DFT results

the gas-phase dissociation C2H5I → CH3CHI + H, parent molecule: iodoethane by CCSD(T)//ωB97X-D3(BJ) (remark: not checked against measurements) -> bond dissociation energy at 0 K 4.17 eV
Cl atom loss from gaseous MoF3Cl to form MoF3 by r2SCAN-D4//ωB97X-D3(BJ) (remark: not checked against measurements) -> bond dissociation energy at 0 K 3.53 eV
gas-phase dissociation NiCl2(thf) → NiCl(thf) + Cl, thf: tetrahydrofuran by r2SCAN-D4//ωB97X-D3(BJ) (remark: not checked against measurements) -> bond dissociation energy at 0 K 3.61 eV
gas-phase dissociation RuCp(CO) → Ru(CO) + Cp by ωB97M-V//ωB97X-D3(BJ) (remark: not checked against measurements) -> bond dissociation energy at 0 K 3.56 eV
gas-phase dissociation IrCp(C2Me2)(CO) → Ir(C2Me2)(CO) + Cp, C2Me2: 2-butyne by PBE0-D3(BJ)//ωB97X-D3(BJ) (remark: not checked against measurements) -> bond dissociation energy at 0 K 3.73 eV
reaction CuCl(PH3)(g) → CuCl(g) + PH3(g) by r2SCAN-D4//ωB97X-D3(BJ) (remark: not checked against measurements) -> bond dissociation energy at 0 K 2.04 eV
O atom loss from gaseous NiO(OH) to form Ni(OH) by CCSD(T)//ωB97X-D3(BJ) (remark: not checked against measurements; spin-contaminated) -> bond dissociation energy at 0 K 3.92 eV
H atom loss from gaseous PHCl2 to form PCl2 by PBE0-D3(BJ)//ωB97X-D3(BJ) (remark: not checked against measurements) -> bond dissociation energy at 0 K 2.90 eV